Computed values

DFT (PBEsol) predicts that monoclinic WGePbO6 [No. 3] has a mean electron effective mass of 1.39 m_e.